First-principles data

r2SCAN meta-GGA predicts that C3 Pb2 Si3 Sn2 (R3m) has a DOS near EF (about ±0.2 eV) of 0.206 states/eV per atom.
DFT (PBEsol) gives Cu1 Pt3 (Pmmm) a DOS near EF (about ±0.2 eV) of 1.396 states/eV per atom.
DFT (PBEsol) gives Fe5 Ni1 Rh4 (P4/m) a DOS near EF (about ±0.2 eV) of 1.157 states/eV per atom, a spin polarization near the Fermi level of -79.34 % and a largest on-site spin moment of 3.195 μ_B.
DFT (PBE) gives Cr1 Mo1 N2 (P-3m1) (biaxially strained by -3% in the (10-10) plane) (remark: doubtful) a DOS near EF (about ±0.2 eV) of 0.667 states/eV per atom, an average vF of 4.260 10⁵ m/s, a ΔE vs. the undeformed cell of 41.55 meV/atom and an average in-plane normal stress (+ tensile, − compressive) of -24.26 GPa.
DFT (PBE) gives Li2PtZn (P4/mmm) a DOS near EF (about ±0.2 eV) of 0.364 states/eV per atom.
DFT (PBE) predicts that Cd2SSe (P4/nmm) (remark: doubtful) has a DOS near EF (about ±0.2 eV) of 0.091 states/eV per atom.
r2SCAN meta-GGA gives Co1 H3 Pb1 (Cmcm) (pressure: 2 GPa) a DOS near EF (about ±0.2 eV) of 0.425 states/eV per atom.
r2SCAN meta-GGA predicts that Al2 B2 N3 Sb1 (Amm2) (pressure: 4 GPa) has a DOS near EF (about ±0.2 eV) of 0.158 states/eV per atom.
TPSS gives Mo1 W1 (Cmmm) (+1.6% [001] uniaxial strain, lateral dimensions fixed) a DOS near EF (about ±0.2 eV) of 0.543 states/eV per atom and an average vF of 7.585 10⁵ m/s.
r2SCAN meta-GGA gives Cr1 N2 Zr1 (P-3m1) (remark: not the ground state) a DOS near EF (about ±0.2 eV) of 0.245 states/eV per atom, a spin polarization near the Fermi level of 21.53 % and a largest on-site spin moment of 2.288 μ_B.
DFT (PBE) gives N3 Nb2 Zr2 (I4/mmm) (+1.2% [110] uniaxial strain) a DOS near EF (about ±0.2 eV) of 0.477 states/eV per atom, a ΔE vs. the undeformed cell of 1.725 meV/atom and a σ_uniaxial (tensile > 0) of 3.571 GPa.
DFT (PBE) gives Ag1 In2 (R3m) (pressure: 2 GPa) a DOS near EF (about ±0.2 eV) of 0.386 states/eV per atom.
DFT (PBE) predicts that nickel trialuminide (R-3m) has a DOS near EF (about ±0.2 eV) of 0.308 states/eV per atom and an average vF of 6.918 10⁵ m/s.
DFT (PBEsol) predicts that L21 Rh2CuSn (biaxially strained by +2.4% in the (001) plane) has a DOS near EF (about ±0.2 eV) of 0.378 states/eV per atom, an average vF of 5.332 10⁵ m/s, a ΔE vs. the undeformed cell of 9.745 meV/atom and an average in-plane normal stress (+ tensile, − compressive) of 4.487 GPa.
DFT (PBEsol) gives A15 Ta3Sn a DOS near EF (about ±0.2 eV) of 1.213 states/eV per atom.
vdW-DF-cx gives Cu3 Mg1 O4 (P-43m) (pressure: 16 GPa) a DOS near EF (about ±0.2 eV) of 1.026 states/eV per atom and a largest on-site spin moment of 0.000 μ_B.